{"formula": "SnSiO4", "sg": "C2221", "case": "neutral H interstitial, 24-atom cell", "xc": "HSE06@PBE", "calculated occupied-unoccupied gap [eV]": 1.282, "total spin magnetic moment of the cell [Bohr magnetons]": 1, "maximum site-projected spin moment [Bohr magnetons]": 0.258}
{"formula": "LuNbO₄", "sg": "P2/c, monoclinic", "case": "V_Lu[0], 24 atoms/cell", "xc": "DFT (r2SCAN)", "mean radial displacement of the defect's first coordination shell (positive outward) [Å]": 0.179, "maximum change in position of a host atom [Å]": 0.311}